Calculated properties

r²SCAN+rVV10 run on Hg2CdF6 in P-62m finished: enthalpy of formation = -1.95 eV atom⁻¹
r2SCAN run on NaLiO in P-43m finished: enthalpy of formation = -1.57 eV atom⁻¹
r²SCAN+U run on Cs3Fe2W9O30 in P1 finished: enthalpy of formation = -2.19 eV atom⁻¹
LDA run on ordered NbSe1.5S0.5 in P3m1 finished: enthalpy of formation = -0.95 eV atom⁻¹
HSE06 run on SrTa2O6 in P-31m finished: enthalpy of formation = -3.11 eV atom⁻¹
r2SCAN run on YMnPd in C2/m finished: enthalpy of formation = -0.52 eV atom⁻¹
PBE run on BiAsTe in P21/m finished: enthalpy of formation = -0.02 eV atom⁻¹
r²SCANh run on Li2ZnAl2S5 in P21 finished: enthalpy of formation = -1.38 eV atom⁻¹
r2SCAN run on AgCu6O8 in Fm-3m finished: enthalpy of formation = -0.57 eV atom⁻¹
r²SCAN+rVV10 run on Tl2Sn2S3 in C2/c finished: enthalpy of formation = -0.49 eV atom⁻¹
r2SCAN run on ordered Cs0.5Na0.5FeO2 in P21 finished: enthalpy of formation = -1.74 eV atom⁻¹
HSE06 run on molybdenum trifluoride in R-3c finished: enthalpy of formation = -2.56 eV atom⁻¹
r2SCAN run on U3P2S2 in I-4 finished: enthalpy of formation = -1.55 eV atom⁻¹
PBE run on CrB-type ThCo finished: enthalpy of formation = -0.34 eV atom⁻¹
r2SCAN run on BeMnO2 in Pna21 finished: enthalpy of formation = -2.39 eV atom⁻¹
r2SCAN run on RbNa2VO4 in Pmn21 finished: enthalpy of formation = -2.35 eV atom⁻¹
r2SCAN run on BaSrScZr2N5 in Imm2 finished: enthalpy of formation = -1.42 eV atom⁻¹
r2SCAN run on AgFeCr4S8 in F-43m finished: enthalpy of formation = -0.90 eV atom⁻¹
PBE run on CaMgCu2As2 in P-3m1 finished: enthalpy of formation = -0.58 eV atom⁻¹
r2SCAN run on LiBCO4 in I-4 finished: enthalpy of formation = -1.93 eV atom⁻¹
r2SCAN run on CsCu2ClF5 in Cc finished: enthalpy of formation = -1.92 eV atom⁻¹
r2SCAN run on SrGa2As2 in P2/m finished: enthalpy of formation = -0.79 eV atom⁻¹
PBE run on Tl4SnTe2Se in I4/mcm finished: enthalpy of formation = -0.28 eV atom⁻¹
r²SCAN+U run on NaMnF3 in I4/mcm finished: enthalpy of formation = -2.92 eV atom⁻¹